DFT-r2SCAN predicts that Cu₅SiSb in P4/mmm has a states at the Fermi level of 0.23 per eV per atom.
DFT-r2SCAN predicts that Cu4Au3Zn4 in Immm has a states at the Fermi level of 0.24 per eV per atom.
DFT-r2SCAN predicts that Am6MoO12 in R-3 has a states at the Fermi level of 0.078 per eV per atom.
DFT-r2SCAN gives intermetallic Ca₂PdAu₆ in P-3m1 a states at the Fermi level of 0.27 per eV per atom.
DFT-r2SCAN gives Ba6Ag5Zn in Cmmm a states at the Fermi level of 0.96 per eV per atom.
DFT-r2SCAN predicts that YPt₂AlSi (yttrium platinum aluminum silicide) in P4/nmm has a states at the Fermi level of 0.52 per eV per atom.
DFT-r2SCAN gives Cr₄PuSe₈ (chromium plutonium selenide) in R-3m a states at the Fermi level of 0.66 per eV per atom.
DFT-r2SCAN gives intermetallic Mg₅Au₃ in I4/mcm a states at the Fermi level of 0.18 per eV per atom.
DFT-r2SCAN gives Ca4MgPd5 in P4/mmm a states at the Fermi level of 0.34 per eV per atom.
DFT-r2SCAN gives YCoRuB₂ (yttrium cobalt ruthenium boride) in I-4m2 a states at the Fermi level of 0.20 per eV per atom.
DFT-r2SCAN predicts that Ba3AgAu2 in Cmmm has a states at the Fermi level of 0.87 per eV per atom.
DFT-r2SCAN predicts that intermetallic Ag₃Au₂Bi₂ in C2/m has a states at the Fermi level of 0.32 per eV per atom.